Simulation summary

NaHFCl (112̄0) (R3m), 8.1 Å film / DFT-PBE / surface energy σ 0.10 J/m²